DFT results

DFT (PBEsol) run on Ti2NbMo5 (#139) finished: density of states within about 0.4 eV of the Fermi level = 0.968 states/eV per atom
hybrid DFT (HSE06) run on Ni4Co8Pd3Pt (#156) finished: density of states within about 0.4 eV of the Fermi level = 0.297 states/eV per atom, spin polarisation near the Fermi level = -13.75 %, largest spin moment on one atom = 2.301 μB
r2SCAN+rVV10 run on D88 Zr5Si3 finished: density of states within about 0.4 eV of the Fermi level = 0.478 states/eV per atom
hybrid DFT (HSE06) run on Nb2Mo3 (#166), neutral Mo monovacancy (next to 4 Mo and 4 Nb), supercell size: 35 atoms finished: density of states within about 0.4 eV of the Fermi level = 0.545 states/eV per atom
DFT (PBEsol) run on YGa3 (#12) finished: density of states within about 0.4 eV of the Fermi level = 0.326 states/eV per atom
hybrid DFT (HSE06) run on Mg2Zn3Ga4 (#69), Cd incorporated on the Ga sublattice, 1 of 16 replaced finished: density of states within about 0.4 eV of the Fermi level = 0.297 states/eV per atom
BEEF-vdW run on LaIr2B2N (#139), S incorporated on the N sublattice, 1 of 5 replaced finished: density of states within about 0.4 eV of the Fermi level = 0.180 states/eV per atom
hybrid DFT (HSE06) run on Zr2TaMoC4 (#1) finished: density of states within about 0.4 eV of the Fermi level = 0.293 states/eV per atom